First-principles data

ZnSiN2 (zinc silicon nitride) (space group R3m), biaxially strained by +1.2% in the (0001) plane by PBEsol -> lowest zone-center optical phonon frequency (negative if imaginary) 165.1 cm^-1
Ti2N2O (space group Cmc2_1) by MACE-MPA-0 (machine-learned potential) -> lowest zone-center optical phonon frequency (negative if imaginary) 80.16 cm^-1